Simulation summary

compound & space group & system & theory & result \\
\hline
YCoGe2 & Cmcm & - & SG4 & D(E) averaged from about 0.2 eV below to about 0.2 eV above E$_F$ 0.495 states/eV per atom \\
Ir$_2$VZn(1 1 0) & P4/mmm & 9.9 Å film & OFR2 & D(E) averaged from about 0.2 eV below to about 0.2 eV above E$_F$ 0.670 states/eV per atom \\
Sc2Fe2CSn2 & C2/m & - & r2SCAN & net magnetic moment μ 0.77 μ_B/atom \\
CrSbSe(0 0 1) & P2$_1$3 & 12.6 Å film & r2SCAN & specific surface energy 0.71 J m⁻² \\